Computed values

The reaction OH* + phenol → OPh* + H2O on SiOCH, modeled as methylated amorphous SiO₂ with 2.8 Si-CH₃ and 1.4 OH per nm² (surface cell area 1.45 nm², p = 10 Pa) was studied in transition-state theory on HSE06-D3(BJ)//r2SCAN+rVV10 (remark: r2SCAN+rVV10 missed its lab check on sticking probabilities; one patch of a glass that a learned potential made; the slab may have a lower form; with estimated vibrations), where its Arrhenius activation energy of the surface reaction starting from the adsorbed state at 250 °C equals 1.47 eV, its log10 of the rate constant from the adsorbed state in s⁻¹ at 250 °C equals -2.4, its log10(k_−1/s⁻¹) for the reverse step at 250 °C equals 0.9 and its lg of the reactive collision probability at the surface at 250 °C equals -11.9.